Calculated properties

When bis(cyclopentadienyl)dimethylhafnium adsorbed on a full inhibitor layer of aniline (bound by aniline → C6H6N* + ½ H2; 5.4 per nm²) on bare Cu(111) (1.48 nm² cell, gas at 10 Pa) is calculated with transition-state theory on optB88-vdW//r2SCAN+rVV10 (remark: not checked against measurements; with estimated vibrations), the log10 of the equilibrium fractional coverage by the intact molecule, ignoring reactions (250 °C) is -8.5.

We ran transition-state theory on HSE06-D3(BJ)//r2SCAN+rVV10 on tricarbonyl(trimethylenemethane)ruthenium adsorbed on a full inhibitor layer of 1,3-diisopropylimidazol-2-ylidene (bound by IiPr + H* → C9H17N2*; 0.7 per nm²) on amorphous SiO2 surface bearing 4.1 OH groups per nm² (at a gas pressure of 10 Pa, in a 1.45 nm² simulation cell) (remark: not checked against measurements; one patch of a glass that a learned potential made; the slab has a lower form; with estimated vibrations) and found that its log10 of the equilibrium fractional coverage by the intact molecule, ignoring reactions (250 °C) is -7.7.

When bis(ethylcyclopentadienyl)ruthenium adsorbed on a full inhibitor layer of butanethiol (bound by BuSH + OH* → C4H9S* + H2O; 4.1 per nm²), less one molecule per cell, on amorphous MoO3 surface bearing 4.1 OH groups per square nanometer, a model of the native oxide on Mo metal (at a gas pressure of 10 Pa, in a 1.46 nm² simulation cell) is calculated with transition-state theory on r2SCAN+rVV10 (remark: not checked against measurements; one patch of a glass that a learned potential made; with estimated vibrations), the log10 of the equilibrium fractional coverage by the intact molecule, ignoring reactions (250 °C) is -5.6.

When methoxo(methyl)bis(methylcyclopentadienyl)hafnium adsorbed on chlorinated monoclinic HfO2(-111), with 2.3 terminal Cl and 6.9 bridging Cl per nm² (1.31 nm² cell, gas at 10 Pa) is calculated with transition-state theory on HSE06-D3(BJ)//r2SCAN+rVV10 (remark: not checked against measurements; includes the strain of a crowded layer), the log10 of the equilibrium fractional coverage by the intact molecule, ignoring reactions (250 °C) is -6.5.